Calculated properties

diamond cubic silicon, native Si interstitial (Si_i), 0 charge state, slightly distorted from C2v to Cs by PBEsol at r²SCAN's lattice (remark: the structure may be metastable in r2SCAN) → ⟨d(Si–Si)⟩ over 2 Si neighbors of the defect Si (64-site cell, single k-point) 2.382 Å